First-principles data

formula; symmetry; case; functional; remark; result
alpha-USrO4; -; -; PET-OMat-S (machine-learned potential); -; cell volume per atom 14.0 Å^3/atom
VPt2Se4Te2; C2/m; -; vdW-DF2; -; "electronic DOS in a window of about ±0.4 eV centered on the Fermi energy 0.509 states/eV per atom; spin polarisation near the Fermi level 48.86 %; maximum spin magnetic moment on a single atom 1.547 μB"
Ag3RhLa4; Pmm2, no. 25; -; HSE06; -; electronic DOS in a window of about ±0.4 eV centered on the Fermi energy 0.697 states/eV per atom
Ca4Zn2N2BiSb; Pm; -; rev-vdW-DF2; doubtful: it includes the strain energy of another functional's geometry; formation energy per atom -0.82 eV atom⁻¹
NiZnLaGe2; I-4m2, no. 119; -; vdW-DF2; -; electronic DOS in a window of about ±0.2 eV centered on the Fermi energy 0.307 states/eV per atom
InGaAl3P5; Imm2; (100) surface, 7.8 Å film; PBEsol; -; surface formation energy 0.89 J/m2
SrGeOSe2; P2_12_12_1, no. 19; -; r2SCAN+rVV10; -; cell volume per atom 24.1 Å^3/atom
Ga4AgAu3Y2; P-4m2, no. 115; neutral native yttrium interstitial, 30-atom host supercell, chemical potentials taken from the elemental phases; SOGGA; doubtful: it includes the strain energy of another functional's geometry; E_f 1.12 eV
(100) Al2CaTe4 surface; P4/nbm, no. 125; d_slab = 12.0 Å; HSE03; doubtful: it includes the strain energy of another functional's geometry; surface formation energy 0.14 J/m2
AlAu2Zr; P6_3/mmc, no. 194; -; r2SCAN; -; electronic DOS in a window of about ±0.2 eV centered on the Fermi energy 0.503 states/eV per atom
In3Pd12Pt; P4/mmm, no. 123; -; PBEsol; -; electronic DOS in a window of about ±0.4 eV centered on the Fermi energy 0.930 states/eV per atom
PtY2Si3; P6/mmm, no. 191; cobalt-for-platinum substitution, 1 in every 4 substituted; TM; -; electronic DOS in a window of about ±0.4 eV centered on the Fermi energy 0.369 states/eV per atom
AlBaLiF6; P312, no. 149; -; PET-MAD-S 1.6 (machine-learned potential); -; bulk modulus B_0 57 GPa
(11-20) CuAuBa2As2 surface; P-6m2, no. 187; d_slab = 4.4 Å; HSE06; -; conduction band minimum below the vacuum level 1.97 eV
Hf6PtSe2; P-62m; (10-10) surface, 19.2 Å film; HISS; -; electronic DOS in a window of about ±0.2 eV centered on the Fermi energy 0.454 states/eV per atom
(100) Ga4ZnMg3 surface; Immm, no. 71; d_slab = 7.5 Å; HSE06; -; workfunction 3.38 eV